First-principles data

formula, space group, theory, volume [A^3/atom]
beta-Sn3N4, P63/m, PBEsol, 16.6